A neutral N vacancy (next to 3 Si) in GeSi5N8 (I-4) (28-atom cell) was studied in revPBE, where its net spin moment of the cell equals 1 μB and its largest spin moment on one atom equals 0.292 μB.
O substituting for F (1-fold site) in a sheet of VF4 (12.5% O) was studied in PW91, where its net spin moment of the cell equals 1 μB and its largest spin moment on one atom equals 0.828 μB.
A neutral vacancy on the Ga sublattice (next to 4 P) in Ga6P3As2Sb (P3m1) (36-atom cell) was studied in DFT-PBE (remark: doubtful: the moment doesn't fit the electron count, so bands are partly filled on this k-mesh), where its net spin moment of the cell equals 0.556 μB and its largest spin moment on one atom equals 0.089 μB.
Within DFT-PBEsol, N replacing O in calcite-type CrBO3 (1 in 24) is found to have a net spin moment of the cell of 23 μB and a largest spin moment on one atom of 2.312 μB.
Within DFT-PBEsol, a neutral H interstitial in szomolnokite (H2FeSO5) (C2/c) (36-atom cell) (remark: not the ground state) is found to have a net spin moment of the cell of 15 μB and a largest spin moment on one atom of 3.185 μB.
Within DFT-r2SCAN, W replacing Ti in vacancy-ordered double perovskite Rb2TiCl6 (1 in 4) is found to have a net spin moment of the cell of 2 μB and a largest spin moment on one atom of 1.696 μB.
A neutral Ga-on-Cr antisite in CrGaO3 (R3c) (40-atom cell) was studied in LDA+U, where its net spin moment of the cell equals 21 μB and its largest spin moment on one atom equals 2.850 μB.
Within DFT-r2SCAN, a neutral vacancy on the As sublattice in Li3As (Fm-3m) (64-atom cell) (remark: doubtful) is found to have a net spin moment of the cell of 0.277 μB and a largest spin moment on one atom of 0.004 μB.
Within DFT-PBEsol, a neutral vacancy on the Fe sublattice in C15 ZrFe2 (Fd-3m) (24-atom cell) (remark: doubtful) is found to have a net spin moment of the cell of 19.21 μB.
Sb replacing Mo in WMoSe2Te2 (P-6m2) (1 in 4) was studied in DFT-PBE (remark: doubtful), where its net spin moment of the cell equals 0.000 μB and its largest spin moment on one atom equals 0.000 μB.
Bi replacing Mo (site 2 of 3) in WMo3S8 (Pmm2) (1 in 6) was studied in DFT-HSE06 (remark: doubtful), where its net spin moment of the cell equals 1 μB.
A neutral vacancy on the Sr sublattice (9-fold site) in SrSi2 (Pnma) (24-atom cell) was studied in DFT-PBE (remark: doubtful: the moment doesn't fit the electron count, so bands are partly filled on this k-mesh), where its net spin moment of the cell equals 0.746 μB and its largest spin moment on one atom equals 0.057 μB.
Nb replacing Zr in monoclinic ZrO2 (P21/c) (1 in 8) was studied in DFT (LDA), where its net spin moment of the cell equals 1 μB and its largest spin moment on one atom equals 0.553 μB.
A neutral vacancy on the Mn sublattice in galaxite (MnAl2O4) (28-atom cell) was studied in DFT-r2SCAN, where its net spin moment of the cell equals 5.015 μB and its largest spin moment on one atom equals 3.690 μB.
Within DFT-PBEsol, Hg replacing In in ScInGa2O6 (R3) (1 in 4) is found to have a net spin moment of the cell of 1 μB and a largest spin moment on one atom of 0.153 μB.
A neutral vacancy on the Zn sublattice (site 5 of 7) in MgZn7O8 (P3m1) (48-atom cell) was studied in DFT-PBEsol (remark: doubtful: the moment doesn't fit the electron count, so bands are partly filled on this k-mesh), where its net spin moment of the cell equals 1.249 μB and its largest spin moment on one atom equals 0.243 μB.